{"formula": "gaseous PMe2(NEt2)", "case": "name: (diethylamino)dimethylphosphine", "xc": "ωB97M-V without VV10//ωB97X-D3(BJ)", "remark": "not checked against measurements", "mean static electronic polarizability [Å³]": 16.7}
{"formula": "amorphous Si3N4 with 4.3×10¹⁴ cm⁻² NH2 and 4.3×10¹⁴ cm⁻² NH", "case": "reaction Ru(tmm)(CO)3 → Ru(tmm)(CO)2* + CO (Ru(tmm)(CO)3 = tricarbonyl(trimethylenemethane)ruthenium) at a full inhibitor layer of 2,2,6,6-tetramethyl-3,5-heptanedione (enol) (bound by Hthd + NH2* → C11H19O2* + NH3; 1.7 per nm²), less one molecule per cell,, lateral cell area: 1.16 nm²", "xc": "HSE06-D3(BJ)//r2SCAN+rVV10", "remark": "not checked against measurements; its edge-sharing tetrahedra may be unusually reactive; one patch of a glass that a learned potential made; the reference layer relaxed to a lower form; the slab has a lower form", "transition-state energy (relative to the separated reactants) [eV]": 1.05, "activation barrier (from the adsorbed state) [eV]": 1.84, "shift of the transition-state energy by the inhibitor (inhibited less uninhibited surface, each at its best site) [eV]": 0.21, "reaction energy (from the separated reactants to the adsorbed products) [eV]": 0.44, "reaction energy (from the separated reactants to the separated products) [eV]": 0.72}
{"formula": "monolayer h-BN", "case": "etch step F2(g) → F (near the surface, with no covalent bond to it) + F (on 1 B) (F2 breaking its F-F bond), periodic slab with a lateral area of 1.35 nm²", "xc": "r2SCAN+rVV10", "remark": "a structure isn't fully relaxed", "change in the cell's outward dipole (with the products adsorbed, from the surface before the step) [e Å]": -0.60}
{"formula": "Cu", "sg": "Fm-3m", "case": "cleavage through a sheet of Nb on Cu sites in the (111) plane, 4.52 Nb per nm² or 1 per 4 primitive cells of the plane, neutral cell, cut between atomic planes 2.06 Å apart", "xc": "r2SCAN meta-GGA", "rigid separation energy (at a rigid opening of 2.2 Å) [J/m²]": 2.855, "rigid separation energy (rigidly separated, far apart) [J/m²]": 3.121}
{"formula": "gaseous Zr(OiPr)2⁺", "case": "doublet, cation of: diisopropoxozirconium", "xc": "ωB97X-D3(BJ)", "Hirshfeld charge on the Zr atom [e]": 1.01, "Hirshfeld charge on each isopropoxo ligand [e]": -0.01, "Hirshfeld spin population on the Zr atom": 0.97, "Hirshfeld spin population on each isopropoxo ligand": 0.01}
{"formula": "Ru(0001), with a quarter layer of O in hcp hollows (2×2)", "case": "(dimethylamino)trimethylsilane adsorbed, 1.01 nm² cell, gas at 10 Pa", "xc": "transition-state theory on rev-vdW-DF2//r2SCAN+rVV10", "remark": "not checked against measurements", "log10 of the equilibrium fractional coverage by the intact molecule, ignoring reactions (250 °C)": -6.2}
{"formula": "hydroxylated wurtzite ZnO(0001) with a bridging OH density of 5.6 × 10¹⁴ cm⁻²", "case": "surface Zn atom (bonded to 3 O, and to Cl of the adsorbate; 1.4 Å below the adsorbate-free surface's top heavy atom; one of 3 alike) beside reacted BCl3 (split into BCl (on O) and 2 × Cl (on Zn)), θ = 0.92 nm⁻²", "xc": "PBEsol ΔSCF on r2SCAN+rVV10 geometries", "remark": "its lab check passed, but had no case like this; the slab has an unscreened polarization field; the slab's own field lowers the top's lines by roughly 0.2 eV against the substrate's; other products may be lower", "core-level Zn 2p3/2 binding-energy shift (relative to the substrate's own line) [eV]": 0.40}
{"formula": "amorphous SiO2 with 4.1 OH per 100 Å² of surface", "case": "reaction O-[C3H9Si]* + MoO2Cl2 → O-MoOCl2(O[C3H9Si])* at a full inhibitor layer of (diethylamino)trimethylsilane (bound by SiMe3(NEt2) + H* → SiC3H9* + C4H11N; 2.8 per nm²), 1.45 nm² supercell, gas pressure 10 Pa", "xc": "transition-state theory on ωB97M-V//r2SCAN+rVV10", "remark": "not checked against measurements; one patch of a glass that a learned potential made; the slab has a lower form; with estimated vibrations", "log10 of the rate constant of the reaction from the adsorbed state in s⁻¹ (400 °C)": 0.9}
{"formula": "SiH(NMe2)3 adsorbed on bare TiN(100)", "case": "intact molecule, surface coverage 0.86 nm^-2", "xc": "r2SCAN+rVV10", "net Bader charge on the adsorbate [e]": 0.09, "work function change on adsorption [eV]": -0.32}
{"formula": "gas-phase formation of In(CH3)2Cl and BCl2CH3 from In(CH3)3 and BCl3 via ligand exchange", "xc": "transition-state theory with Eckart tunneling on CCSD(T)//ωB97X-D3(BJ)", "remark": "not checked against measurements; its basis overbinds saddles with such heavy atoms, so the barrier is probably too low", "log10 of the rate constant in cm³ molecule⁻¹ s⁻¹ (100 °C, high-pressure limit)": -17.6, "log10 of the rate constant in cm³ molecule⁻¹ s⁻¹ (200 °C, high-pressure limit)": -17.1, "log10 of the rate constant in cm³ molecule⁻¹ s⁻¹ (300 °C, high-pressure limit)": -16.7, "log10 of the rate constant in cm³ molecule⁻¹ s⁻¹ (400 °C, high-pressure limit)": -16.4}
{"formula": "ionizing collision of an electron with a free InO(OH) molecule producing In(OH) + O⁺ + 2e", "xc": "ωB97M-V//ωB97X-D3(BJ)", "remark": "not checked against measurements", "thermochemical threshold energy at 0 K [eV]": 16.02}
{"formula": "Ruddlesden-Popper Sr2TiO4 with 4 Pb for Sr in 4 formula units", "case": "lowest arrangement found, stress-free, space group P21/m, the ideal Ruddlesden-Popper cell's axes a ≤ b, single domain at 0 K and fixed strain", "xc": "r2SCAN+rVV10 with PBEsol's Born charges and ε∞", "remark": "this method missed its lab check", "permittivity between fields of ±1 MV/cm (along a)": 54.7, "polarization induced by 1 MV/cm (along a) [μC/cm²]": 4.75, "energy density stored at 1 MV/cm (along a) [J/cm³]": 2.35}
{"formula": "polar orthorhombic (space group No. 29) Hf0.5Zr0.5O2 co-substituted with Al (6.25% of cation sites) and Gd (6.25% of cation sites) plus compensating O-site vacancies (3.12% of O sites)", "case": "relaxed lattice parameters and positions (zero stress), one Hf14Zr14Al2Gd2O62 SQS, no configurational averaging", "xc": "r2SCAN+rVV10", "remark": "not checked against measurements; uncertain, as one strain is very soft", "Hill bulk modulus [GPa]": 204, "Hill shear modulus [GPa]": 78}
{"formula": "In-Ga-O in the amorphous phase (In:Ga at. ratio 2:1)", "case": "In atom (bonded to 6 O; 2.62 Å from the defect) at an O vacancy holding two H (charge +2; as one H on metal and a hydroxyl; the missing O was bonded to 4 In; nearest metals In at 2.1 Å, In at 2.2 Å, In at 2.3 Å, In at 2.6 Å and In at 3.6 Å)", "xc": "LAK on r2SCAN geometries", "remark": "such values missed their lab check, which had only other elements; a learned potential made the glass", "quadrupole coupling C_Q of ¹¹⁵In [MHz]": 223}
{"formula": "Si replacing Al at the (112)[1-10] STGB in θ-CuAl2", "case": "solute coverage of one atom per 0.83 nm²", "xc": "r2SCAN meta-GGA", "remark": "not checked against measurements", "segregation energy from a substitutional site in bulk CuAl2 (negative if bound) (most stable site) [eV]": -0.07}
{"formula": "AlN with 16.7% cation-site In doping in the layered-hexagonal (h-BN-type) phase, layers held planar", "case": "in-plane lattice fixed to that of wurtzite (0001) at +1% biaxial strain, one Al40In8N48 special quasirandom structure", "xc": "DFT (PBEsol)", "remark": "not checked against measurements", "energy relative to the wurtzite film [meV per formula unit]": 402.7}
{"formula": "gas-phase reaction Si(CF3)(NMe2)3 → Si(NMe2)3 + CF3", "xc": "a collision-limit estimate on ωB97M-V//PBE0-D3(BJ)", "remark": "not checked against measurements", "log10 of an upper bound on the high-pressure rate constant in s⁻¹ (200 °C)": -24.9, "log10 of an upper bound on the high-pressure rate constant in s⁻¹ (300 °C)": -17.1, "log10 of an upper bound on the high-pressure rate constant in s⁻¹ (400 °C)": -11.7}
{"formula": "baddeleyite (zirconia)", "case": "Ag diffusing interstitially, path: the lowest for long-range travel, charge +1", "xc": "r2SCAN meta-GGA", "remark": "a rival form or path lies close; it may have changed its form; not checked against measurements", "migration barrier at +2% biaxial strain in the (001) plane [eV]": 2.112}
{"formula": "monoclinic Mo2As3", "sg": "C2/m", "case": "relaxed using the r2SCAN functional, b the shortest axis and a the longest", "xc": "DFT (PBEsol)", "mean Fermi velocity [×10⁵ m/s]": 3.11}
{"formula": "amorphous TiO2 network", "case": "reaction Ti-O + NH3 → Ti-NH2 + H-O of one molecule with one Ti-O bond, one bond selected for low ETS, r = 1.92 Å, CN(attacked Ti) = 5 O, CN(leaving O) = 3 Ti, θ(Ti–O–Ti) = 105° and 114° relative to the bond", "xc": "transition-state theory on r2SCAN+rVV10", "remark": "not checked against measurements; a learned potential made the glass; other bonds change too; may be several orders of magnitude too high; the search is unsure in glasses with a metal; includes the molecule's move from another atom, where it may react more easily; the attacked bond doesn't fully break; no tunnelling or back reaction", "log10 of the rate constant in s⁻¹ (once the molecule is beside the bond, 25 °C)": -5.2}
{"formula": "amorphous mixed oxide of indium, gallium and zinc in the atomic proportions 10:1:1", "case": "In atom (bonded to 6 O; 2.64 Å from the defect) at interstitial H (charge +1; as a hydroxyl; nearest metals Ga at 2.4 Å, In at 2.6 Å, In at 2.9 Å, In at 3.1 Å and In at 3.3 Å)", "xc": "HSE06 on r2SCAN geometries", "remark": "such values missed their lab check, which had only other elements; a learned potential made the glass; includes a lasting rearrangement of the glass", "quadrupole coupling C_Q of ¹¹⁵In [MHz]": -261}
{"formula": "MgO", "sg": "Fm-3m", "case": "Na on Mg's site next to a vacancy of Mg, in its lowest form at each charge", "xc": "HSE06 hybrid DFT", "remark": "not checked against measurements", "transition level above valence band (+1/0) [eV]": 0.32, "pressure coefficient of the transition level's height above the valence band (+1/0) [meV/GPa]": -5, "pressure coefficient of the transition level's depth below the conduction band (+1/0) [meV/GPa]": 69}
{"formula": "amorphous mixed oxide of indium, gallium and zinc in the atomic proportions 4:2:3", "case": "O atom (bonded to 4 Zn; 3.32 Å from the defect) at an O vacancy (charge 0; the missing O was bonded to 1 In, 1 Ga and 1 Zn; nearest metals Ga at 1.5 Å, Zn at 1.6 Å, In at 2.1 Å, In at 3.2 Å and In at 3.4 Å)", "xc": "HSE06 on r2SCAN geometries", "remark": "such values missed their lab check; a learned potential made the glass", "quadrupole coupling C_Q of ¹⁷O [MHz]": -2.70}
{"formula": "tetragonal CaAl4", "sg": "I4/mmm", "case": "substitutional Cl impurity at the Ca site", "xc": "r2SCAN meta-GGA", "relaxation volume (180-site supercell) [Å³]": 1.7, "distance from the defect atom to the nearest Al atom [Å]": 3.24}